Calculated properties

## indium aluminum nitride InAlN$_{2}$ (Pna2$_{1}$)
r2SCAN meta-GGA results
clamped-ion dielectric permittivity ε(∞): 5.49
ionic dielectric constant: 4.71
index of refraction: 2.34
birefringence Δn: 0.067
normal-incidence reflectance below the band gap: 0.161
electronic polarizability α$_{e}$: 7.28 Å³ per formula unit

## cesium vanadium fluoride Cs$_{2}$VF$_{6}$ (Cmcm)
r2SCAN+U and HSE06 results
clamped-ion dielectric permittivity ε(∞): 2.33
ionic dielectric constant: 4.62
index of refraction: 1.53
birefringence Δn: 0.019
normal-incidence reflectance below the band gap: 0.043
electronic polarizability α$_{e}$: 12.1 Å³ per formula unit

## KYB$_{4}$H$_{16}$ (Cmcm)
HSE06 hybrid DFT results
clamped-ion dielectric permittivity ε(∞): 2.27
index of refraction: 1.51
birefringence Δn: 0.001
normal-incidence reflectance below the band gap: 0.041
electronic polarizability α$_{e}$: 17.9 Å³ per formula unit

## Fe$_{2}$Ba$_{4}$S$_{4}$I$_{5}$ (I4/m)
r2SCAN+rVV10 and HSE06 results
clamped-ion dielectric permittivity ε(∞): 4.88
ionic dielectric constant: 5.16
index of refraction: 2.21
birefringence Δn: 0.271
normal-incidence reflectance below the band gap: 0.142
electronic polarizability α$_{e}$: 65.5 Å³ per formula unit